With r2SCAN meta-GGA, we obtain for Nb on Hf's site in HfN (Fm-3m) a Nb Bader charge of 1.41 e, a Nb site moment, m(Nb) of 0 μB, a defect relaxation volume of -1.2 Å^3 and a minimum Nb-N distance of 2.31 Å.